Calculated properties

| compound | symmetry | method | remark | result |
|---|---|---|---|---|
| Co5GaY5 | Cmcm | r2SCAN | - | Ga-site V_zz 6.34 ×10²¹ V/m²; η_Q(Ga) 0.86; Ga NQCC (absolute value) 26.2 MHz; highest-frequency Ga NQR line 14.6 MHz |
| C12H10Cl2N2S2 | P21/c | r2SCAN+rVV10 shifted to the HSE06 gap | - | long-wavelength refractive index 1.87; electronic contribution to the dielectric constant 3.51; refractive index at 589 nm 1.96; long-wavelength birefringence 0.284; 589 nm birefringence 0.362; Abbe's number 13 |
| LaCoAl | Pnma | r2SCAN | - | La 5d contribution to N(E_F) in states per eV per La atom 0.57; La 4f contribution to N(E_F) in states per eV per La atom 0.075; Co 3d contribution to N(E_F) in states per eV per Co atom 0.79; Al 3p contribution to N(E_F) in states per eV per Al atom 0.37 |
| Au3GeLa | Cm | r2SCAN | - | Ge 4s electron count per atom (filled states) 1.5; DOS-weighted average of E − E_F over occupied Ge 4s states -9.13 eV; Ge 4p electron count per atom (filled states) 3.2; DOS-weighted average of E − E_F over occupied Ge 4p states -3.55 eV |
| Ga9Ru2Y3 | Immm | r2SCAN | - | mean atomic volume 18 Å³/atom |
| Zr3RhIrAuZn3 | P-6 | r2SCAN | - | maximum ρλ over the transport axes 28.3 ×10⁻¹⁶ Ω m² |
| Ba6Ge2Sn | Immm | r2SCAN | - | average Bader charge of Ba 0.99 e; average Bader charge of Sn -2.22 e; average Bader charge of Ge -1.65 e |
| C12H17NO3 | P-1 | r2SCAN+rVV10 shifted to the HSE06 gap | - | 589 nm refractive index along an indicatrix axis inclined at 42° to b 1.58; refractive index at 589 nm for light polarized at 35° to a 1.63; n(589 nm) at 35° from c 1.70 |
| Al2Br8Hg | C2/m | r2SCAN+rVV10 | - | shortest Al–Br distance 2.26 Å; shortest Hg–Br distance 2.79 Å |
| HoErNCl3 | C2/m | HSE06 | 4f levels left out | computed direct band gap 3.80 eV |
| AsNb2 | Pmma | r2SCAN | - | computed E_gap 0.0 eV |
| BaNb2V2O11 | R-3m | r2SCAN | - | Ba 5p electron count per atom (filled states) 5.9; centroid of the occupied Ba 5p PDOS (E_VBM = 0) -10.30 eV; Nb 4d electron count per atom (filled states) 2.4; centroid of the occupied Nb 4d PDOS (E_VBM = 0) -3.77 eV; V 3d electron count per atom (filled states) 2.9; centroid of the occupied V 3d PDOS (E_VBM = 0) -3.05 eV |
| Ba2NbO6Tl | I4/m | r2SCAN | - | mean atomic volume 15 Å³/atom |
| MgFeIr2 | P4/mmm | r2SCAN | - | net magnetization 0.88 T; spin polarization at the Fermi level 59 % |
| Ta2V4W5 | P-1 | r2SCAN | - | imaginary part of the interband dielectric function at 0.5 eV 102; imaginary part of the interband dielectric function at 0.75 eV 45; imaginary part of the interband dielectric function at 1 eV 30; imaginary part of the interband dielectric function at 1.25 eV 25; imaginary part of the interband dielectric function at 1.5 eV 26; imaginary part of the interband dielectric function at 2 eV 24 |
| CeCsF6Na | P-31c | r2SCAN | - | computed E_gap 3.5 eV |